DFT results

Cu2LiSbS4 (I-42m, #121); r²SCAN; density 3.970 g/cm³; average nearest-neighbor distance ⟨dNN⟩ 2.326 angstrom; lattice parameter a 5.488 angstrom; lattice constant c 10.67 angstrom; mean distance d_avg of the 4 nearest atoms from the Li site 2.433 angstrom
InCdLiSe3 (Cm, #8), ε_biax = +2% in the (010) plane; HSE; maximum first-shell bond length around cadmium 2.733 angstrom; εzz (z normal to the (010) plane) -1.294 %
Nb11Ti (Cmmm, #65); PET-OMat-S (machine-learned potential); min. optical phonon freq. at Γ (imag. as negative) 93.00 1/cm
AuAgEu2As2 (P-6m2, #187), uniaxially strained by +3% along [1-100]; N12; net magnetic moment μ 2.3 Bohr magnetons per atom